First-principles data

Q: What does WC give for Zr2TiSiO8 (Pm) (remark: doubtful: it includes the strain energy of another functional's geometry)?
A: The formation energy referenced to the Pmn21 phases of ZrTiO₄ and ZrSiO₄ is 0.766 meV per atom.